- Al4La3O12Y [Im-3m], at 12 GPa: GGA-PBEsol lowest Γ-point phonon frequency excluding acoustic modes (imaginary reported as negative) -124.4 cm⁻¹
- AlCu [Pmmn], +1.2% biaxial strain in the (010) plane: r²SCAN lowest Γ-point phonon frequency excluding acoustic modes (imaginary reported as negative) 117.3 cm⁻¹
- Hf2N2S [P-3m1]: GGA-PBEsol lowest Γ-point phonon frequency excluding acoustic modes (imaginary reported as negative) 120.4 cm⁻¹, ε∞ (isotropic average) 8.883, n∞ (orientational average) 2.981
- Cl2Co3Na2P2 [C2/c]: PET-OMat-S (machine-learned potential) lowest Γ-point phonon frequency excluding acoustic modes (imaginary reported as negative) 23.85 cm⁻¹
- ZnSiS3 [R3c]: PET-OMat-S (machine-learned potential) lowest Γ-point phonon frequency excluding acoustic modes (imaginary reported as negative) 75.81 cm⁻¹
- As2Ge2Te5 [P-3m1], +2.4% biaxial strain in the (0001) plane: rVV10 lowest Γ-point phonon frequency excluding acoustic modes (imaginary reported as negative) -92.96 cm⁻¹
- GaN, +3.6% biaxial strain in the (0001) plane: SevenNet-0 (machine-learned potential) lowest Γ-point phonon frequency excluding acoustic modes (imaginary reported as negative) 138.4 cm⁻¹
- MgO2Zn [P3m1], at 5 GPa: GGA-PBEsol lowest Γ-point phonon frequency excluding acoustic modes (imaginary reported as negative) 130.0 cm⁻¹, ε∞ (isotropic average) 3.753, n∞ (orientational average) 1.937
- As2BaCoPd [I-4m2]: MACE-MPA-0 (machine-learned potential) (remark: not the ground state) lowest Γ-point phonon frequency excluding acoustic modes (imaginary reported as negative) 62.43 cm⁻¹
- Hf2SSe3 [P3m1]: PBE+D3(BJ) lowest Γ-point phonon frequency excluding acoustic modes (imaginary reported as negative) 23.61 cm⁻¹
- anatase (O2Ti), +2.4% uniaxial strain along [001], other dimensions held: rev-vdW-DF2 lowest Γ-point phonon frequency excluding acoustic modes (imaginary reported as negative) 117.4 cm⁻¹
- trigonal BaSi2 [P-3m1], -1.5% biaxial strain in the (0001) plane: PET-MAD-S 1.6 (machine-learned potential) lowest Γ-point phonon frequency excluding acoustic modes (imaginary reported as negative) 132.9 cm⁻¹